Simulation summary

Calculations on FeCoPtNi (Pmmm, orthorhombic) (uniaxial strain ∥ [010]: -1%) with PBEsol yield a unit-cell parameter a of 3.599 angstrom, a cell length b of 3.572 angstrom, a c-axis length of 3.696 angstrom, a calculated density of 12.88 g/cm3, a mean NN distance of 2.535 angstrom and a shortest Pt–neighbor distance in the first coordination shell of 2.535 angstrom.